* C6H12N6O8Pt [P21/c]: r2SCAN+rVV10 shortest N–H distance 1.01 Å, shortest C–O distance 1.22 Å, shortest C–N distance 1.33 Å, shortest Pt–O distance 2.01 Å
* Pt1 Sm1 Sn1 [Pnma]: DFT-r2SCAN ΔE_f -1.17 eV atom⁻¹
* Ag1 Al1 Cu1 [I4mm]: DFT-r2SCAN Cu 3d PDOS at E_F (states/eV/Cu atom) 0.055, Ag 4d PDOS at E_F (states/eV/Ag atom) 0.040, Al 3p PDOS at E_F (states/eV/Al atom) 0.27
* O3 V1 Y1 [C2/c]: r2SCAN+U elastic constant C44 85.6 GPa, elastic constant C55 75.6 GPa, elastic constant C66 54.7 GPa, elastic constant C15 12.1 GPa, elastic constant C25 6.7 GPa, elastic constant C35 38.7 GPa
* K2PbNpCl8 [P2/m]: r2SCAN+U magnitude of the Np spin magnetic moment with spin-orbit coupling 2.73 μB, total spin moment M_spin with spin–orbit coupling (SOC) 2.87 μB per formula unit
* Fe3 V13 [Amm2]: DFT-r2SCAN net magnetic moment μ 0.07 μB/atom
* Ni4 Pt5 [I4/mmm]: DFT-r2SCAN shortest Ni–Pt distance 2.63 Å, NN Pt–Pt separation 2.63 Å
* Au2 Ba1 La1 Sb2 [P63/mmc]: r2SCAN+rVV10 number of 5d electrons per gold atom in filled states 9.6, occupied Au 5d band centre relative to E_F -4.85 eV, number of 5s electrons per antimony atom in filled states 1.7, occupied Sb 5s band centre relative to E_F -9.47 eV, number of 5p electrons per antimony atom in filled states 4.1, occupied Sb 5p band centre relative to E_F -2.62 eV
* CsGdAuTe3 [Cmcm]: r2SCAN+rVV10 unsigned quadrupole coupling constant (QCC) of Gd 188 MHz, position of the highest-frequency peak in the gadolinium NQR spectrum 101 MHz
* Ag2 Cl5 Zn1 [C2/c]: r2SCAN+rVV10 Bader volume averaged over Ag sites 19.0 Å3, Bader volume averaged over Zn sites 12.6 Å3, Bader volume averaged over Cl sites 29.2 Å3
* Bi1 Sb1 Se3 [Pnma]: r2SCAN+rVV10 elastic constant C44 5.9 GPa, elastic constant C55 8.3 GPa, elastic constant C66 20.2 GPa
* Cr2 O6 Sn1 Sr1 [R3]: r2SCAN+U bulk elastic modulus 170 GPa
* Cd1 Pt3 [Pm-3m]: DFT-r2SCAN bulk elastic modulus 211 GPa
* Ga1 Hf4 S8 [F-43m]: DFT-r2SCAN Ga 4s PDOS at E_F (states/eV/Ga atom) 0.19, Ga 4p PDOS at E_F (states/eV/Ga atom) 0.11, Hf 5d PDOS at E_F (states/eV/Hf atom) 0.99, S 3p PDOS at E_F (states/eV/S atom) 0.087
* LaGaSi [P3m1]: DFT-r2SCAN number of 4p electrons per gallium atom in filled states 2.1, occupied Ga 4p band centre relative to E_F -3.54 eV, number of 3p electrons per silicon atom in filled states 2.8, occupied Si 3p band centre relative to E_F -3.43 eV
* ZnCrTeO6 [P-31c]: r2SCAN shifted to the HSE06 gap refractive index for 589 nm light polarised normal to the c axis 2.62, index of refraction along c at a wavelength of 589 nm 2.28
* Er(HSO4)3-II: DFT-HSE06 (remark: 4f levels left out) calculated band gap 8.13 eV
* Eu1 Np1 P2 [R-3m], 151Eu nuclear gamma resonance (NGR) spectrum: DFT-r2SCAN europium isomer shift referenced to EuF3 -6.6 mm/s, electric quadrupole interaction parameter eQV_zz for europium -2.63 mm/s, principal component of the electric field gradient at the europium site -2.10 ×10²¹ V/m², asymmetry parameter η of the Eu EFG tensor 0.00
* B1 Be1 W2 [Amm2]: DFT-r2SCAN shortest Be–B distance 1.94 Å, shortest W–B distance 2.35 Å, shortest W–Be distance 2.36 Å
* Ta2Mn3Os [R-3m]: DFT-r2SCAN magnitude of the Mn spin magnetic moment with spin-orbit coupling 2.53 μB
* Cl2 Hg1 Na2 O1 [Cmcm]: r2SCAN+rVV10 shifted to the HSE06 gap direct optical absorption onset E_onset at 1 μm⁻¹ 4.93 eV, calculated absorption edge offset above E_g 0.37 eV, direct optical absorption onset E_onset at 10 μm⁻¹ 5.70 eV, linear absorption coefficient (direct transitions, 589 nm) 0.00 per μm, limiting efficiency of a 0.5-micrometre-thick solar cell based on the direct absorption spectrum 0.0 %
* As2 Cu1 La2 Mn1 O2 [P-4m2]: DFT-r2SCAN elastic constant C11 160 GPa, elastic constant C12 46.0 GPa, elastic constant C13 58.8 GPa, elastic constant C33 88.6 GPa, elastic constant C44 40.2 GPa, elastic constant C66 53.0 GPa
* Ba2 Mn1 Sc1 Te5 [Cmc21]: r2SCAN+rVV10 ΔE_f -1.44 eV atom⁻¹
* Bi2 O6 Zn1 Zr1 [R3]: DFT-r2SCAN cell volume per atom 13.8 Å³/atom